Calculated properties

With rev-vdW-DF2, we obtain for a 5-layer stack of InSe in AbbA CaaC AbbA BccB CaaC stacking (stacking sequence read from the bottom up, capital letters denote anions) (remark: not checked against measurements) an average electrostatic potential at the atoms of layer 2 relative to those of layer 1 (layers numbered from the bottom) of 33.4 mV, an average electrostatic potential at the atoms of layer 3 relative to those of layer 2 (layers numbered from the bottom) of -5.8 mV, an average electrostatic potential at the atoms of layer 4 relative to those of layer 3 (layers numbered from the bottom) of -9.3 mV and an average electrostatic potential at the atoms of layer 5 relative to those of layer 4 (layers numbered from the bottom) of -29.0 mV.
With HSE06 on r²SCAN+rVV10 geometries, we obtain for a 5-layer stack of MoSe2 in AbA BcB CaC AbA CaC stacking (sites lettered from the bottom, anions in capitals) (remark: not checked against measurements) an average electrostatic potential at the atoms of layer 2 relative to those of layer 1 (layers numbered from the bottom) of -38.5 mV, an average electrostatic potential at the atoms of layer 3 relative to those of layer 2 (layers numbered from the bottom) of -47.8 mV, an average electrostatic potential at the atoms of layer 4 relative to those of layer 3 (layers numbered from the bottom) of -46.5 mV and an average electrostatic potential at the atoms of layer 5 relative to those of layer 4 (layers numbered from the bottom) of 36.9 mV.
With rev-vdW-DF2 with spin-orbit coupling, we obtain for a 6-layer stack of MoS2 in AbA CaC AbA BcB AbA BcB stacking (sites lettered from the bottom, anions in capitals) (remark: not checked against measurements) an average electrostatic potential at the atoms of layer 2 relative to those of layer 1 (layers numbered from the bottom) of 70.4 mV, an average electrostatic potential at the atoms of layer 3 relative to those of layer 2 (layers numbered from the bottom) of -62.1 mV, an average electrostatic potential at the atoms of layer 4 relative to those of layer 3 (layers numbered from the bottom) of -61.6 mV, an average electrostatic potential at the atoms of layer 5 relative to those of layer 4 (layers numbered from the bottom) of 60.2 mV and an average electrostatic potential at the atoms of layer 6 relative to those of layer 5 (layers numbered from the bottom) of -70.3 mV.
With rev-vdW-DF2 with spin-orbit coupling, we obtain for a 6-layer stack of WS2 in AbA BcB CaC BcB CaC AbA stacking (sites lettered from the bottom, anions in capitals) (remark: not checked against measurements) an average electrostatic potential at the atoms of layer 2 relative to those of layer 1 (layers numbered from the bottom) of -51.7 mV, an average electrostatic potential at the atoms of layer 3 relative to those of layer 2 (layers numbered from the bottom) of -59.6 mV, an average electrostatic potential at the atoms of layer 4 relative to those of layer 3 (layers numbered from the bottom) of 59.2 mV, an average electrostatic potential at the atoms of layer 5 relative to those of layer 4 (layers numbered from the bottom) of -60.3 mV and an average electrostatic potential at the atoms of layer 6 relative to those of layer 5 (layers numbered from the bottom) of -68.4 mV.
Calculations on a 5-layer stack of H-MoTe2 in AbA BcB AbA CaC AbA stacking (stacking sequence read from the bottom up, capital letters denote anions) with r²SCAN+rVV10 (remark: not checked against measurements) yield an average electrostatic potential at the atoms of layer 2 relative to those of layer 1 (layers numbered from the bottom) of -41.7 mV, a net electron transfer from layer 1 to the overlying layer 2 of 1.43 ×10¹² cm⁻², an average electrostatic potential at the atoms of layer 3 relative to those of layer 2 (layers numbered from the bottom) of 50.4 mV, a net electron transfer from layer 2 to the overlying layer 3 of -1.57 ×10¹² cm⁻², an average electrostatic potential at the atoms of layer 4 relative to those of layer 3 (layers numbered from the bottom) of 50.9 mV and a net electron transfer from layer 3 to the overlying layer 4 of -1.59 ×10¹² cm⁻².